{"formula": "IrSeI", "sg": "F-43m", "case": "(100) surface", "xc": "HSE06, with the vacuum from r2SCAN+rVV10", "ionisation energy calculated with HSE06 [eV]": 6.00, "HSE06 electron affinity of the most stable surface [eV]": 3.94}
{"formula": "AuIn2", "sg": "Fm-3m", "xc": "PBE", "magnetic moment [μ_B/atom]": 0.00}
{"formula": "Sr2Ru2Al", "sg": "Cmce", "xc": "r²SCAN", "cell volume per atom [Å³/atom]": 23.5}
{"formula": "BaRu2Ge2", "sg": "I4/mmm", "xc": "r²SCAN", "magnetic moment [μ_B/atom]": 0.00}
{"formula": "Ca–P center in Ga19In17N36 (layer thickness 8 nm)", "xc": "drift-diffusion with HSE06 capture coefficients and radiative matrix elements, and fixed Auger coefficients", "internal QE at a drive current density of 1000 A/cm² [%]": 21.0}
{"formula": "Ca2Y3Pb3", "sg": "P63/mcm", "xc": "PBE", "maximum local magnetic moment [μB]": 0.05, "net magnetization [T]": 0.03, "modulus of the electron spin polarization P(EF) [%]": 37, "energetic preference for ferromagnetism over the lowest-lying alternative ordering [meV per magnetic atom]": 4.1}
{"formula": "YbAu2", "sg": "Imma", "case": "(121) surface", "xc": "r2SCAN+rVV10", "E_vac − EF [eV]": 3.73}
{"formula": "GaSe (dopant: Cd, doping density: 10^18.1/cm³, growth: 700 °C at anion share 1)", "xc": "VASP (PBEsol with hybrid band edges)", "remark": "in holes, at the solubility limit", "doping limit in cm⁻³ (log10)": 16.30}
{"formula": "K2TaSbO6", "sg": "Fm-3m", "xc": "HSE06", "calculated band-gap energy [eV]": 4.41}
{"formula": "ZrTa4B10", "sg": "R-3m", "xc": "r²SCAN", "ΔHf [eV per atom]": -0.78}
{"formula": "Nb3Mo2Si3", "sg": "P6_3/mcm", "xc": "r²SCAN", "magnetic moment [μ_B/atom]": 0.00}
{"formula": "CuAlSnTe4", "sg": "I-4", "xc": "r2SCAN+rVV10", "magnetic moment [μ_B/atom]": 0.00}
{"formula": "Si(BO3)Cl", "sg": "P2_1", "xc": "r2SCAN+rVV10", "ΔHf [eV per atom]": -2.49}
{"formula": "NiSe2", "sg": "P-1", "xc": "r2SCAN+rVV10", "density [g/cc]": 6.55, "cohesive energy [eV per atom]": 3.69, "DOS(EF) [per eV per atom]": 0.512, "measured": "NiSe2 (penroseite, Pa-3): density = 6.7 g/cm³ (from X-ray cell)"}
{"formula": "Si: silicon with 1 C, 1 O, 1 Si and 1 H added, structure 65a9fc", "xc": "Our DFT code (PBEsol)", "energy change from the start [eV]": -2.66}
{"formula": "ZrOs (B2) system at a degree of Os richness of 0.7", "xc": "VASP (PBEsol)", "proportion of {100} facets [%]": 25.5, "average work function Φ_avg [eV]": 3.28, "average surface stress τ_avg [N/m]": 2.71}
{"formula": "PbI2", "sg": "P6_3/mmc", "xc": "r2SCAN+rVV10", "ΔHf [eV per atom]": -0.65, "measured": "PbI2 (P-3m1): formation enthalpy = -175 kJ/mol (298 K)"}
{"formula": "Mn18Al24Pb5", "sg": "P4/mmm", "xc": "r²SCAN", "ΔHf [eV per atom]": -0.24}
{"formula": "Ra2ScGaO5", "sg": "Imma", "xc": "r²SCAN", "cell volume per atom [Å³/atom]": 16.0}
{"formula": "Th3Ni6H", "sg": "R32", "xc": "r²SCAN", "cell volume per atom [Å³/atom]": 16.5}
{"formula": "Rh3TeS", "sg": "P4mm", "xc": "r²SCAN", "cell volume per atom [Å³/atom]": 17.2}
{"formula": "Os2IrB2", "sg": "I4/mmm", "xc": "LDA", "magnetic moment [μ_B/atom]": 0.00}
{"formula": "K2CdO2", "sg": "I4/mmm", "case": "neutral Cd monovacancy, Cd-rich", "xc": "r²SCAN", "ΔEf [eV]": 2.85}
{"formula": "NbPt", "sg": "Cmcm", "case": "(0 1 0) surface", "xc": "PBE", "remark": "perhaps lowered by a distortion", "surface formation energy [J/m²]": 1.86}
{"formula": "K4Tl16U5O25", "sg": "Cm", "xc": "PBEsol", "ΔHf [eV per atom]": -1.79}
{"formula": "Cd4P2Cl3", "sg": "Pa-3", "xc": "r2SCAN+rVV10", "cell volume per atom [Å³/atom]": 24.8}
{"formula": "Y5Ni2In", "sg": "I4/mcm", "xc": "r²SCAN", "ΔHf [eV per atom]": -0.37}
{"formula": "BaYbSbH", "sg": "P4/nmm", "case": "(0 0 1) surface", "xc": "r2SCAN+rVV10", "E_vac − EF [eV]": 1.64}
{"formula": "fourfold vacancy beside Sc in HfO2 at Δμ(O) = −1 eV", "xc": "VASP (PBEsol, Makov-Payne)", "thermal ionisation energy of the first trapped electron [eV]": 1.47, "E_rel (first electron) [eV]": 1.07}
{"formula": "pyrochlore Tl2Pt2O7", "case": "(1 1 0) surface", "xc": "r2SCAN+rVV10", "semilocal EA [eV]": 4.63, "IE (semilocal DFT) [eV]": 5.72}
{"formula": "AcSBr", "sg": "R-3m", "xc": "r²SCAN", "density [g/cc]": 5.81, "energy relative to competing phases [meV/atom]": 18, "cohesive energy [eV per atom]": 5.08}
{"formula": "Ba2Pt2BeI2", "sg": "I4/mmm", "xc": "r²SCAN", "calculated band-gap energy [eV]": 0.00}